Simulation summary

Al4Ga3P6As [R3m, #160] by PET-MAD-S 1.6 (machine-learned potential) -> second-order elastic constant C44 41.15 GPa, VRH Poisson's ratio 0.249, Vickers hardness (empirical model) 7.044 GPa, polycrystalline longitudinal sound velocity 6.501 km/s, isotropic aggregate V_S 3.757 km/s, Debye temperature from elastic constants 452.0 K